First-principles data

When W on Hf's site in HfO2 (Pca21) (charge -3, spin 1/2, about C1 symmetry, nucleus: W with 5 O at 2.03 to 2.32 Å and 1 Hf at 2.92 Å, part of the defect and with the most spin) is calculated with r2SCAN on HSE06 geometries (remark: the electron may be partly the host's own), the spin density integrated over the atom's Voronoi cell is 0.814 electrons.
When Au replacing Si in beta-CSi (3C polytype, charge -1, spin 1, about C3v symmetry, nucleus: Au with 4 C at 2.11 to 2.14 Å, part of the defect and with the most spin) is calculated with DD-PBE0 on HSE06 geometries (remark: the ground state is unsure), the spin density integrated over the atom's Voronoi cell is 0.419 electrons.